Crystal, Symmetry, Functional, Remark, Result
alpha-TiO, -, r2SCAN+rVV10, the magnetic order is undecided, largest atomic moment 0.20 μB; magnetisation 0.00 T; size of the spin polarisation at Fermi level 0.0 %; lead of parallel spins over the best other order -2 meV per magnetic atom
LaAlSnS₄, P2₁, hybrid DFT (HSE06), -, calculated least direct gap 3.33 eV; calculated band gap with spin-orbit coupling 2.99 eV
Ru₃Sn₇, Im3̄m, DFT (r2SCAN), -, net moment 0.00 μB/atom
ScAgH, P4/nmm, DFT (r2SCAN), -, volume 13.7 Å³/atom
K₃SbBr₆, R3̄, r2SCAN+rVV10, -, volume 37.1 Å³/atom
CaPb₂P₂, P6₃/mmc, r2SCAN+rVV10, -, density 5.82 g/cm³; energy above competing phases 32 meV/atom; cohesive energy 3.69 eV/atom
Zr2SnC MAX phase, P63/mmc, "phonons alone in r2SCAN, at 300 K", -, mean free path of electrons at 300 K in r2SCAN 9.1 nm
Ca₂IrSiCl, R3m, r2SCAN+rVV10, -, density 4.93 g/cm³; energy above competing phases 1 meV/atom; cohesive energy 5.03 eV/atom